Simulation summary

W3MoS7Te in P3m1, Cl_{S} center (site 2 of 7), site fraction 1/28; HSE06+D3(BJ) (remark: doubtful); total magnetic moment per cell: 1 μ_B
Pb4S3Se in Fmm2, neutral S_{Pb} center (next to 5 S and 1 Se), 32-atom supercell; N12 (remark: doubtful: the moment doesn't fit the electron count, so bands are partly filled on this k-mesh); total magnetic moment per cell: 1.777 μ_B; max. atomic spin moment m_s: 0.502 μ_B
titanite-type CaAlSiO4F, Sb_{Si} center, site fraction 1/4; GGA-PBEsol; total magnetic moment per cell: 1 μ_B; max. atomic spin moment m_s: 0.206 μ_B
stannite Cu2CdSiTe4 in I-42m, Ga substituting for Cd, 1 in 4; TM (remark: doubtful); total magnetic moment per cell: 0.251 μ_B; max. atomic spin moment m_s: 0.041 μ_B
Mg2Cd2S3Se in Cm, neutral Vac_{Mg} center (next to 3 S and 1 Se), 32-atom supercell; GGA-PBEsol (remark: doubtful: the moment doesn't fit the electron count, so bands are partly filled on this k-mesh); total magnetic moment per cell: 1.69 μ_B; max. atomic spin moment m_s: 0.342 μ_B
Fe2NiTe2, Ga_{Fe} center in a sheet, site fraction 1/8; r²SCAN (remark: doubtful); total magnetic moment per cell: 24.74 μ_B
orthorhombic LaTaO4, Pt_{Ta} center, site fraction 1/4; r²SCAN; total magnetic moment per cell: 1 μ_B; max. atomic spin moment m_s: 0.321 μ_B
β-NaFeO2-type MgSiN2, Ir_{Mg} center, site fraction 1/8; DFT-LDA; total magnetic moment per cell: 1 μ_B; max. atomic spin moment m_s: 0.566 μ_B
W2Mo2S5Se3 in Cm, vanadium incorporated on the Mo sublattice (next to 3 S and 3 Se), site fraction 1/4; optB88-vdW (remark: doubtful); total magnetic moment per cell: 0.003 μ_B; max. atomic spin moment m_s: 0.001 μ_B
rhombohedral LaGaO3 in R-3c, vanadium incorporated on the La sublattice, site fraction 1/6; r²SCAN; total magnetic moment per cell: 2 μ_B; max. atomic spin moment m_s: 1.605 μ_B
In3GaSe3S, Zn_{Ga} center in a sheet, site fraction 1/4; GGA-PBEsol; total magnetic moment per cell: 1 μ_B; max. atomic spin moment m_s: 0.118 μ_B
CaMg2S3 in P-3m1, neutral Cu interstitial, 24-atom cell; TASK (remark: doubtful: the moment doesn't fit the electron count, so bands are partly filled on this k-mesh); total magnetic moment per cell: 0.557 μ_B; max. atomic spin moment m_s: 0.037 μ_B
Mn3N2 in P4/mmm, Fe_{Mn} center (5-fold site), site fraction 1/24; HSE; total magnetic moment per cell: 0.987 μ_B; max. atomic spin moment m_s: 3.881 μ_B
Mg2C in Fm-3m, Y_{Mg} center, site fraction 1/32; r²SCAN (remark: doubtful: the moment doesn't fit the electron count, so bands are partly filled on this k-mesh); total magnetic moment per cell: 0.778 μ_B; max. atomic spin moment m_s: 0.024 μ_B
baddeleyite-type HfO2, Cd_{Hf} center, with 25% cadmium; SCAN+rVV10; total magnetic moment per cell: 2 μ_B; max. atomic spin moment m_s: 0.499 μ_B
ScPbIO6 in P312, neutral Cu interstitial, 27-atom cell; GGA-PBEsol; total magnetic moment per cell: 1 μ_B; max. atomic spin moment m_s: 0.343 μ_B